- Ba₂BiAlTe₅ [Cmc2₁]: r2SCAN+rVV10 and r2SCAN C11 68.1 GPa, C12 20.4 GPa, C13 28.2 GPa, C22 41.1 GPa, C23 27.0 GPa, C33 41.9 GPa
- Na2MgGeO4 [Pc]: r²SCAN C44 44.1 GPa, C55 44.9 GPa, C66 26.1 GPa, C15 0.1 GPa, C25 -1.0 GPa, C35 0.2 GPa
- Ca₂MgBi₂ [Cmc2₁]: r2SCAN+rVV10 and r2SCAN C44 17.2 GPa, C55 30.0 GPa, C66 34.1 GPa
- KZn₂(BO₃)Br₂ [R32]: r²SCAN C11 89.6 GPa, C12 36.4 GPa, C13 20.4 GPa, C33 31.6 GPa, C44 6.3 GPa, C14 3.1 GPa
- ordered WSe₁.₅S₀.₅ [P6̄m2]: r2SCAN+rVV10 and r2SCAN C11 217 GPa, C12 46.1 GPa, C13 10.8 GPa, C33 48.7 GPa, C44 16.2 GPa
- V2Fe3Ge2 [R3m]: r²SCAN C11 400 GPa, C12 151 GPa, C13 136 GPa, C33 395 GPa, C44 113 GPa, C14 2.5 GPa
- MgHg₂Se₃ [Imm2]: r2SCAN+rVV10 and r2SCAN C44 20.7 GPa, C55 20.9 GPa, C66 7.6 GPa
- wurtzite-kesterite CZSiS: r²SCAN C44 36.6 GPa, C55 34.0 GPa, C66 32.3 GPa, C15 0.1 GPa, C25 0.2 GPa, C35 -0.2 GPa
- Sb₅O₆(PO₄) [P2₁2₁2₁]: r²SCAN C11 129 GPa, C12 12.0 GPa, C13 25.1 GPa, C22 53.9 GPa, C23 11.5 GPa, C33 62.8 GPa
- AgZnInSe₃ [Cm]: r2SCAN+rVV10 and r2SCAN C46 -5.5 GPa
- MnSc₂TiO₆ [R3]: r2SCAN+U and HSE06 C15 3.5 GPa
- Bi₁₀Mo₃O₂₄ [C2]: r²SCAN C11 127 GPa, C12 36.5 GPa, C13 45.4 GPa, C22 104 GPa, C23 39.7 GPa, C33 89.1 GPa
- BiS2 [P21]: r2SCAN+rVV10 and r2SCAN C11 84.5 GPa, C12 9.3 GPa, C13 37.9 GPa, C22 71.8 GPa, C23 15.0 GPa, C33 77.0 GPa
- TlSbP2S6 [P21]: r2SCAN+rVV10 and r2SCAN C46 3.1 GPa
- YInSe₃ [P3m1]: r2SCAN+rVV10 and r2SCAN C11 79.1 GPa, C12 30.2 GPa, C13 19.9 GPa, C33 42.5 GPa, C44 12.4 GPa, C14 5.8 GPa
- Zn2CoO4 [P4122]: r2SCAN+U and HSE06 C11 298 GPa, C12 115 GPa, C13 152 GPa, C33 239 GPa, C44 83.7 GPa, C66 52.4 GPa
- wurtz-stannite Cu₂HgSiS₄: r²SCAN C44 26.1 GPa, C55 26.8 GPa, C66 27.1 GPa
- CdInPS [R3m]: r2SCAN+rVV10 and r2SCAN C11 108 GPa, C12 48.9 GPa, C13 43.0 GPa, C33 114 GPa, C44 21.0 GPa, C14 -9.5 GPa
- ordered WSe₀.₅S₁.₅ [P6̄m2]: r2SCAN+rVV10 and r2SCAN C11 243 GPa, C12 54.6 GPa, C13 10.3 GPa, C33 49.0 GPa, C44 16.0 GPa
- Cd2SnGeP4 [I-4]: r²SCAN C16 0.4 GPa
- BaB2Se4 [Cc]: r2SCAN+rVV10 and r2SCAN C11 48.0 GPa, C12 23.3 GPa, C13 25.4 GPa, C22 50.2 GPa, C23 23.2 GPa, C33 71.6 GPa
- GeTa₂O₆ [Cc]: r²SCAN C11 218 GPa, C12 82.8 GPa, C13 58.3 GPa, C22 219 GPa, C23 97.4 GPa, C33 218 GPa
- tetragonal dimagnesium titanate: r²SCAN C11 284 GPa, C12 72.2 GPa, C13 127 GPa, C33 222 GPa, C44 108 GPa, C66 50.7 GPa
- benitoite-type BaSnSi₃O₉: r²SCAN C11 188 GPa, C12 76.0 GPa, C13 86.1 GPa, C33 202 GPa, C44 54.4 GPa